Simulation summary

crystal, space group, case, theory, remark, result
h-BN, -, F interstitial (F_{i}), DD-RSH-CAM, further charges may be stable, transition level above valence band (0/-1) 1.58 eV; transition level below conduction band (0/-1) 5.16 eV
CdMgTe2, R3m, Li replacing Mg (Li_{Mg}), DD-RSH-CAM, further charges may be stable, transition level above valence band (+1/-1) 0.19 eV; transition level below conduction band (+1/-1) 2.58 eV